{"compound": "TiSiO4", "space_group": "F-43m, cubic", "system": "CB electrons", "method": "HSE06 with spin–orbit coupling", "absolute Seebeck coefficient S(T = 900 K) at doping level N = 1e+18 cm⁻³ [uV/K]": -846, "absolute Seebeck coefficient S(T = 900 K) at doping level N = 1e+19 cm⁻³ [uV/K]": -648, "absolute Seebeck coefficient S(T = 900 K) at doping level N = 1e+20 cm⁻³ [uV/K]": -449, "absolute Seebeck coefficient S(T = 900 K) at doping level N = 1e+21 cm⁻³ [uV/K]": -251}
{"compound": "La3AgSiS7", "space_group": "P63, hexagonal", "system": "holes", "method": "HSE06 with spin–orbit coupling", "absolute Seebeck coefficient S(T = 900 K) at doping level N = 1e+18 cm⁻³ [uV/K]": 746, "absolute Seebeck coefficient S(T = 900 K) at doping level N = 1e+19 cm⁻³ [uV/K]": 548, "absolute Seebeck coefficient S(T = 900 K) at doping level N = 1e+20 cm⁻³ [uV/K]": 351, "absolute Seebeck coefficient S(T = 900 K) at doping level N = 1e+21 cm⁻³ [uV/K]": 160}
{"compound": "LiMoS2", "space_group": "P-1", "system": "electrons", "method": "r²SCAN with spin–orbit coupling", "remark": "The undoped crystal's own electrons and holes change the coefficient by 10 μV/K or more up to 10¹⁸ per cm³ at 900 K, and the second set's often at heavier doping and lower temperature too. Those values hang on the gap, and on giving electrons and holes the same relaxation time. r2SCAN usually makes a gap too narrow. HSE06 gives these bands a gap of 1.59 eV", "absolute Seebeck coefficient S(T = 900 K) at doping level N = 1e+18 cm⁻³ [uV/K]": -529, "absolute Seebeck coefficient S(T = 900 K) at doping level N = 1e+19 cm⁻³ [uV/K]": -563, "absolute Seebeck coefficient S(T = 900 K) at doping level N = 1e+20 cm⁻³ [uV/K]": -371, "absolute Seebeck coefficient S(T = 900 K) at doping level N = 1e+21 cm⁻³ [uV/K]": -176}
{"compound": "Rb2LiAlBi2", "space_group": "Ibam, orthorhombic", "system": "CB electrons", "method": "r²SCAN with spin–orbit coupling", "remark": "The undoped crystal's own electrons and holes change the coefficient by 10 μV/K or more up to 10¹⁸ per cm³ at 600 K and up to 10¹⁹ at 900 K, and the second set's often at heavier doping and lower temperature too. Those values hang on the gap, and on giving electrons and holes the same relaxation time. r2SCAN usually makes a gap too narrow. HSE06 gives these bands a gap of 0.55 eV", "absolute Seebeck coefficient S(T = 900 K) at doping level N = 1e+18 cm⁻³ [uV/K]": -124, "absolute Seebeck coefficient S(T = 900 K) at doping level N = 1e+19 cm⁻³ [uV/K]": -423, "absolute Seebeck coefficient S(T = 900 K) at doping level N = 1e+20 cm⁻³ [uV/K]": -306, "absolute Seebeck coefficient S(T = 900 K) at doping level N = 1e+21 cm⁻³ [uV/K]": -145}